First-principles data

[r²SCAN] WNi2 (space group C2/m): Ni-site bond length averaged over the 12 nearest neighbours = 2.581 Å
[r²SCAN] Ni3Co2 (space group C2/c): Ni-site bond length averaged over the 12 nearest neighbours = 2.465 Å
[GGA-PBEsol] Fe2Ni3Pd4 (space group C2/m): Ni-site bond length averaged over the 12 nearest neighbours = 2.608 Å
[GGA-PBEsol] MnNi10 (space group C2/m): Ni-site bond length averaged over the 12 nearest neighbours = 2.460 Å
[GGA-PBEsol] Pd4Ni3Sn2 (space group C2/m): Ni-site bond length averaged over the 12 nearest neighbours = 2.711 Å